Crystal	System	Functional	Displacement of Zn along the outward surface normal after 9.73 fs [angstrom]	Displacement of Zn along the outward surface normal after 20.5 fs [angstrom]	Displacement of Zn along the outward surface normal after 32.82 fs [angstrom]	Displacement of Zn along the outward surface normal after 45.03 fs [angstrom]	Displacement of Zn along the outward surface normal after 62.19 fs [angstrom]	Displacement of Zn along the outward surface normal after 83.18 fs [angstrom]
bare wz-ZnO(10-10)	recoil ejection of Zn from the surface, Zn sitting 0.34 Å below the top atom, 3-fold coordinated to substrate O, one run after a 9.847 eV kick straight out along the normal, lateral cell area 1.34 nm², 0 K	r2SCAN molecular dynamics	0.52	1.05	1.59	2.03	2.55	3.06